According to r2SCAN+rVV10 with HSE06 band edges, R-3m RbLaO2(0001) on Pmc21 AlGaN2(110) [wurtzite (10-10)] has a valence band offset E_v(RbLaO2) − E_v(AlGaN2) of 2.88 eV and a conduction band offset E_c(RbLaO2) − E_c(AlGaN2) of 3.24 eV. According to r2SCAN+rVV10 with HSE06 band edges, a cubic Co3O4(100)/chalcopyrite CaGeN2(001) stack has a valence band offset E_v(Co3O4) − E_v(CaGeN2) of -0.183 eV and a conduction band offset E_c(Co3O4) − E_c(CaGeN2) of -0.992 eV. According to r2SCAN+rVV10 with HSE06 band edges, P63/mmc K3Bi(10-11) on C2/m Ga2O3(100) has a valence band offset E_v(K3Bi) − E_v(Ga2O3) of 3.90 eV and a conduction band offset E_c(K3Bi) − E_c(Ga2O3) of -0.0968 eV. According to r2SCAN+rVV10 with HSE06 band edges, a cubic K2PtCl6(100)/cubic RbBr(100) stack has a valence band offset E_v(K2PtCl6) − E_v(RbBr) of -0.0747 eV and a conduction band offset E_c(K2PtCl6) − E_c(RbBr) of -2.51 eV. At the r2SCAN+rVV10 with HSE06 band edges level, a double perovskite Ca3WO6(10-1)/cubic Ge(110) stack, fit 2 shows a valence band offset E_v(Ca3WO6) − E_v(Ge) of -4.00 eV and a conduction band offset E_c(Ca3WO6) − E_c(Ge) of -0.0511 eV. At the r2SCAN+rVV10 with HSE06 band edges level, a tetragonal AlInAs2(100) [zincblende (110)]/post-perovskite CaPtO3(110) stack shows a valence band offset E_v(AlInAs2) − E_v(CaPtO3) of -0.0549 eV and a conduction band offset E_c(AlInAs2) − E_c(CaPtO3) of -1.77 eV. At the r2SCAN+rVV10 with HSE06 band edges level, a matlockite-type PbBrF(001)/rhombohedral InSe(0001) stack shows a valence band offset E_v(PbBrF) − E_v(InSe) of -1.95 eV and a conduction band offset E_c(PbBrF) − E_c(InSe) of 0.192 eV. According to r2SCAN+rVV10 with HSE06 band edges, a hexagonal LiO(10-12)/cubic RbBr(100) stack has a valence band offset E_v(LiO) − E_v(RbBr) of 1.06 eV and a conduction band offset E_c(LiO) − E_c(RbBr) of 0.0624 eV. At the r2SCAN+rVV10 with HSE06 band edges level, R3m InSe(0001) on Fd-3m Si(110), fit 3 shows a valence band offset E_v(InSe) − E_v(Si) of 0.373 eV and a conduction band offset E_c(InSe) − E_c(Si) of 0.381 eV. At the r2SCAN+rVV10 with HSE06 band edges level, a pyrite-type PtAs2(100)/tetragonal Ba2SnO4(001) stack shows a valence band offset E_v(PtAs2) − E_v(Ba2SnO4) of 3.54 eV and a conduction band offset E_c(PtAs2) − E_c(Ba2SnO4) of -0.170 eV. According to r2SCAN+rVV10 with HSE06 band edges, a cubic BP(110)/cubic SrTiO3(110) stack has a valence band offset E_v(BP) − E_v(SrTiO3) of 2.76 eV and a conduction band offset E_c(BP) − E_c(SrTiO3) of 1.38 eV. At the r2SCAN+rVV10 with HSE06 band edges level, a trigonal Sm2O2S(0001)/rhombohedral RbLaO2(0001) stack, fit 3 (remark: 4f levels left out) shows a valence band offset E_v(Sm2O2S) − E_v(RbLaO2) of -3.21 eV and a conduction band offset E_c(Sm2O2S) − E_c(RbLaO2) of -4.03 eV. At the r2SCAN+rVV10 with HSE06 band edges level, an orthorhombic Bi2MoO6(100)/hexagonal WSe2(0001) stack shows a valence band offset E_v(Bi2MoO6) − E_v(WSe2) of -2.06 eV and a conduction band offset E_c(Bi2MoO6) − E_c(WSe2) of -0.428 eV. According to r2SCAN+rVV10 with HSE06 band edges, a monoclinic TiS3(001)/cubic NaBr(110) stack has a valence band offset E_v(TiS3) − E_v(NaBr) of 1.05 eV and a conduction band offset E_c(TiS3) − E_c(NaBr) of -3.20 eV. At the r2SCAN+rVV10 with HSE06 band edges level, P21/m HfSe3(001) on R-3m Bi2Te2Se(0001) shows a valence band offset E_v(HfSe3) − E_v(Bi2Te2Se) of -0.311 eV and a conduction band offset E_c(HfSe3) − E_c(Bi2Te2Se) of 0.219 eV. According to r2SCAN+rVV10 with HSE06 band edges, a rhombohedral MgB9N(0001)/TiO2(101) (P42/mnm) stack has a valence band offset E_v(MgB9N) − E_v(TiO2) of 1.98 eV and a conduction band offset E_c(MgB9N) − E_c(TiO2) of 0.963 eV. At the r2SCAN+rVV10 with HSE06 band edges level, an orthorhombic PbO(100)/tetragonal SnO2(101) stack shows a valence band offset E_v(PbO) − E_v(SnO2) of 2.38 eV and a conduction band offset E_c(PbO) − E_c(SnO2) of 2.42 eV. According to r2SCAN+rVV10 with HSE06 band edges, an orthorhombic PbBi2S4(001)/cubic CdS(110) stack has a valence band offset E_v(PbBi2S4) − E_v(CdS) of 0.154 eV and a conduction band offset E_c(PbBi2S4) − E_c(CdS) of -0.675 eV. In the lab, the interface of Si with SiC shows a valence band offset of 1.75 eV (Si's edge is the higher, not a direct junction; aligned via common SiO2 conduction band edge; (100)Si; same for all SiC polytypes and faces, internal photoemission). According to r2SCAN+rVV10 with HSE06 band edges, F-43m SiC(100) on Fd-3m Si(100), fit 2 has a valence band offset E_v(SiC) − E_v(Si) of -1.13 eV and a conduction band offset E_c(SiC) − E_c(Si) of -0.0231 eV. According to r2SCAN+rVV10 with HSE06 band edges, an orthorhombic La3TaO7(001)/cubic SrTiO3(110) stack has a valence band offset E_v(La3TaO7) − E_v(SrTiO3) of -0.287 eV and a conduction band offset E_c(La3TaO7) − E_c(SrTiO3) of 1.31 eV. According to r2SCAN+rVV10 with HSE06 band edges, a hexagonal Si3N4(11-20)/hexagonal AlN(10-10) stack has a valence band offset E_v(Si3N4) − E_v(AlN) of -0.426 eV and a conduction band offset E_c(Si3N4) − E_c(AlN) of -0.280 eV. According to r2SCAN+rVV10 with HSE06 band edges, a SnSe(111) (Cmcm)/trigonal Pr2O3(01-11) stack (remark: 4f levels left out) has a valence band offset E_v(SnSe) − E_v(Pr2O3) of 2.54 eV and a conduction band offset E_c(SnSe) − E_c(Pr2O3) of -2.17 eV. According to r2SCAN+rVV10 with HSE06 band edges, F-43m ZnS(110) on I41/amd HfSiO4(101) has a valence band offset E_v(ZnS) − E_v(HfSiO4) of 2.21 eV and a conduction band offset E_c(ZnS) − E_c(HfSiO4) of -1.67 eV. In the lab, the interface of InN with GaAs shows a valence band offset of 0.94 eV (in size, (111) face, InN on GaAs(111), type II, photoemission) and a conduction band offset of 1.66 eV (in size, (111) face, InN on GaAs(111), type II, photoemission). At the r2SCAN+rVV10 with HSE06 band edges level, a hexagonal InN(11-20)/cubic GaAs(110) stack shows a valence band offset E_v(InN) − E_v(GaAs) of -0.898 eV and a conduction band offset E_c(InN) − E_c(GaAs) of -1.52 eV.